First-principles data

| Formula | Case | Method | Remark | Result |
|---|---|---|---|---|
| CH4 adsorbate on the Al/Rh-terminated RhAl(110) facet | - | rev-vdW-DF2 | this method missed its lab check | adsorption energy E_ads (negative = bound) -0.12 eV |
| C5Me5H adsorbed on hydroxylated α-Al2O3(0001), with 15.3 bridging OH per nm² | coverage 0.73 per nm², intact | ωB97M-V//r2SCAN+rVV10 | not checked against measurements | adsorption energy (negative if bound) -1.09 eV |
| EtSH adsorbed on β-Si3N4(0001) with 6.0 OH and 6.0 NH per nm² | coverage 0.67 per nm², intact | CCSD(T)-corrected RPA+rSE//r2SCAN+rVV10 | not checked against measurements; the surface is metastable, as it has a lower form | adsorption energy (negative if bound) -0.46 eV |
| Ti(OMe)4 adsorbed on bare Si(100), with buckled dimers (p(2×2)) | coverage 0.85 per nm², intact | rev-vdW-DF2//r2SCAN+rVV10 | the same calculation in r2SCAN+rVV10 missed its lab check; counts from the monomer, though the vapour can be largely dimers | adsorption energy (negative if bound) -2.42 eV |
| Ru(C2H5)Cp(CO)2 adsorbed on Ru(0001) precovered with 7.5 O per nm² | 1.59 nm² cell | RPBE//rev-vdW-DF2 | the same calculation in rev-vdW-DF2 missed its lab check on clean surfaces; an adsorbed state may be short-lived | adsorption energy E_ads (negative = bound) 0.87 eV; adsorption energy difference from the bare surface (positive if weaker) 1.21 eV |
| CH2NH(ads) on Al-terminated CuAl2(001), θ phase | - | rev-vdW-DF2 | this method missed its lab check | adsorption energy E_ads (negative = bound) -2.54 eV; energy of formation from CH4(g), NH3(g) and H2(g) -0.13 eV |
| Si(OEt)4 adsorbed on hydroxylated anatase TiO2(001), with 4.7 terminal OH per nm² | coverage 0.78 per nm², intact | RPBE-D3//r2SCAN+rVV10 | not checked against measurements; the real surface's reconstruction is left out | adsorption energy (negative if bound) -1.12 eV |
| H2 adsorbed on Si-terminated ZrSi2(021) (axes c < a < b) | - | RPBE//rev-vdW-DF2 | the same calculation in rev-vdW-DF2 missed its lab check | adsorption energy E_ads (negative = bound) 0.06 eV |
| BuNH2 adsorbed on amorphous SiO2 with 4.1 OH per nm² | coverage 0.69 per nm², intact | HSE06-D3//r2SCAN+rVV10 | the same calculation in r2SCAN+rVV10 missed its lab check; one small patch, and a learned potential made the glass; the surface is metastable, as it has a lower form | adsorption energy (negative if bound) -1.35 eV |
| H2O on the 0.25 ML fcc-O (2×2) precovered Ir(111) surface | coverage 0.98 per nm², intact | vdW-DF2 | not checked against measurements | adsorption energy (negative if bound) -0.49 eV |
| RhCl(PF3)2 adsorbed on Cl-precovered Rh(111) with 2.5 Cl atoms per nm² | 1.57 nm² cell | rev-vdW-DF2 | this method missed its lab check on clean surfaces; it may split as it lands | adsorption energy E_ads (negative = bound) -3.31 eV; adsorption energy difference from the bare surface (positive if weaker) 0.01 eV |
| TMA/Mo(110) (clean surface) | coverage 0.89 per nm², intact | RPA@PBEsol//r2SCAN+rVV10 | not checked against measurements; counts from the monomer, though the vapour can be largely dimers; at best metastable, as a reacted form is lower in r2SCAN+rVV10 | adsorption energy (negative if bound) -1.56 eV |
| CF3COOH adsorbed on hydroxylated m-HfO2(-111), 2.3 terminal + 2.3 bridging OH nm⁻² | coverage 0.76 per nm², intact | r2SCAN+rVV10 | not checked against measurements; at best metastable, as a reacted form is lower in r2SCAN+rVV10; a bond of the surface opens | adsorption energy (negative if bound) -1.92 eV |
| SiHCl3 on fluorinated β-Ga2O3(010) (2.9 terminal F and 8.7 bridging F per nm²) | coverage 0.73 per nm², intact | ωB97M-V//r2SCAN+rVV10 | not checked against measurements; the surface is metastable, as it has a lower form; at best metastable, as a reacted form is lower in r2SCAN+rVV10 | adsorption energy (negative if bound) -0.83 eV |
| MoCl5 on hydroxylated rutile SnO2(110) (4.7 terminal OH, 4.7 bridging OH per nm²) | coverage 0.78 per nm², intact | r2SCAN+rVV10 | not checked against measurements; depends on the slab's thickness | adsorption energy (negative if bound) -1.27 eV |
| SiH4 adsorbed on Si0.5Ge0.5(100) with OH on the Si and H on the Ge of each dimer, on alternate sides of the row | coverage 0.82 per nm², intact | RPBE-D3//r2SCAN+rVV10 | not checked against measurements; one random arrangement of the alloy | adsorption energy (negative if bound) -0.24 eV |